First-principles data

Task: estimate the r²SCAN result for the indium phosphide InP in F-43m (under uniaxial tension along [110], all other stress components relaxed).
Answer: length of the most stretched In–P bond at 25% tensile strain 2.795 Å, length of the most stretched In–P bond at 26.2% tensile strain 2.801 Å and length of the most stretched In–P bond at 27.5% tensile strain 2.805 Å